When LiGdCu8Mg2Si4Te4Se12 in Pm, #6 is calculated with HSEsol (remark: the magnetic order is undecided), the maximum on-site magnetic moment is 7.01 Bohr magnetons, the μ_0M is 0.00 T and the energy of the lowest non-ferromagnetic order relative to the ferromagnetic state is -1 meV per magnetic atom.
When the Ti-Re-Fe-Al compound TiRe2FeAl2 in C2/m, #12 is calculated with r2SCAN, the maximum on-site magnetic moment is 2.58 Bohr magnetons, the μ_0M is 0.00 T, the absolute spin polarisation at the Fermi level is 0.00 % and the energy of the lowest non-ferromagnetic order relative to the ferromagnetic state is -20 meV per magnetic atom.
We ran r2SCAN on the strontium rhodium oxide SrRh3O6 in Pnma, #62 (remark: the magnetic order is undecided) and found that its maximum on-site magnetic moment is 0.21 Bohr magnetons, its μ_0M is 0.01 T, its absolute spin polarisation at the Fermi level is 33 % and its energy of the lowest non-ferromagnetic order relative to the ferromagnetic state is 0.0 meV per magnetic atom.
We ran r2SCAN on the strontium iridium oxide SrIrO4 in I4_1/a, #88 and found that its maximum on-site magnetic moment is 0.31 Bohr magnetons, its μ_0M is 0.00 T and its energy of the lowest non-ferromagnetic order relative to the ferromagnetic state is -13 meV per magnetic atom.